crystal & symmetry & system & functional & remark & surface energy γ [J/m^2] \\
\hline
CuAl$_{2}$Se$_{3}$I & Cm & (010) facet, 3.9 Å film & DFT (r2SCAN) & - & 0.4 \\
AuAlS$_{2}$ & C2/c & (001) facet, 11.7 Å film & DFT (r2SCAN) & - & 0.4 \\
CoCu & R$\bar{3}$m & (0001) facet, 16.4 Å film & DFT (r2SCAN) & - & 1.7 \\
Ti$_{4}$PdS$_{8}$ & I$\bar{4}$m2 & (110) facet, 9.9 Å film & vdW-DF & doubtful: it includes the strain energy of another functional's geometry & 0.3 \\
Mn$_{2}$Co$_{3}$Al & Cmmm & (010) facet, 11.9 Å film & MACE-MPA-0 (machine-learned potential) & - & 2.2 \\
SrRuRhP$_{2}$ & I$\bar{4}$m2 & (100) facet, 3.9 Å film & PET-MAD-S 1.6 (machine-learned potential) & - & 1.3 \\
Ag$_{3}$Cu & P4/nmm & (100) facet, 7.1 Å film & r²SCAN+D3(BJ)-ATM & - & 1.4 \\
HgZn$_{2}$Te$_{3}$ & Cc & (010) facet, 6.6 Å film & DFT (r2SCAN) & - & 0.3 \\
Ca$_{2}$ZnO$_{3}$ & Cmc2$_{1}$ & (100) facet, 11.2 Å film & r²SCAN+D3(BJ) & - & 1.1 \\
TiIrGe & P$\bar{6}$m2 & (11$\bar{2}$0) facet, 10.6 Å film & WC & doubtful: it includes the strain energy of another functional's geometry & 2.2 \\
Mg$_{2}$IrSi$_{2}$ & P4/mbm & (100) facet, 15.5 Å film & r²SCAN+SOC & - & 1.7 \\
KRhSe$_{2}$ & P$\bar{3}$m1 & (10$\bar{1}$0) facet, 16.5 Å film & DFT (LDA) & doubtful: it includes the strain energy of another functional's geometry & 0.6 \\